LuYLa2O6 (P21/c, No. 14), point defect Sr_{La}, 1 in 8 / MACE-MPA-0+D3(BJ) (machine-learned potential) / substitutional energy: 2.23 eV
cubic Hf3N4 (I-43d, No. 220), point defect Pt_{Hf}, 1 in 12 / DFT-r2SCAN (remark: doubtful) / substitutional energy: 7.63 eV
MgSc3Ni8 (Cm), Co substituting for Ni (site 1 of 4), 1 in 24 / DFT-HSE06 (remark: doubtful: the cells may be in different spin or electronic states, so their differences needn't come from the stated change) / substitutional energy: -0.48 eV
Al3Ga4InP8 (P-42m, No. 111), point defect Ge_{P} (next to 1 Al, 2 Ga and 1 In), 1 in 16 / DFT-PBEsol (remark: doubtful) / substitutional energy: 1.61 eV
Cu3Au-type SnNi3, point defect Lu_{Sn}, 1 in 8 / MS-B86bl (remark: doubtful: it includes the strain energy of another functional's geometry) / substitutional energy: -0.09 eV
As2SSe2 (C2/m), Sb substituting for Se (3-fold site), 1 in 12 / r2SCAN+rVV10 (remark: doubtful: it includes the strain energy of another functional's geometry) / substitutional energy: 1.07 eV
purple plague (Al2Au), point defect Ni_{Al}, 1 in 16 / DFT-PBEsol / substitutional energy: 1.29 eV
MgScNiCu (F-43m), Zr substituting for Sc, 1 in 8 / DFT-PBEsol / substitutional energy: 0.05 eV